AM05 run on Cs3TlF4 (R3m) finished: electron effective mass = 0.66 m_e
HSE03 run on Mo2WCo3AlGe2 (Pm) finished: calculated band gap = 0.00 eV
rev-vdW-DF2 run on Zr3S5Te (P3m1) finished: density of states within about 0.2 eV of the Fermi level = 0.219 states/eV per atom
DFT (r2SCAN) run on RbHg2InTe4 (I222) finished: hole mass (harmonic mean over directions) = 1.115 m_e, shear modulus (Hill average) = 7.72 GPa, Young's modulus (Hill average) = 19.47 GPa, Poisson's ratio (Hill average) = 0.261, longitudinal speed of sound in a polycrystal = 2.027 km/s
WC run on Ag2Cu3CoSn2 (Pm), at 8 GPa finished: density of states within about 0.2 eV of the Fermi level = 0.483 states/eV per atom
GLLB-SC run on MgBeSi2P4 (I-4) finished: calculated band gap = 2.32 eV
hybrid DFT (HSE06) run on HfTi2Ni4Sb4 (Ama2) finished: calculated smallest direct gap = 0.810 eV
r2SCAN+D3(BJ) run on TaNbS4 (P-3m1) finished: lattice constant a = 3.326 Å, lattice constant c = 24.05 Å, density = 5.796 g/cm³, mean distance to the nearest neighbour = 2.469 Å, shortest distance from Ta to its first shell of neighbours = 2.467 Å, longest distance from Ta to its first shell of neighbours = 2.468 Å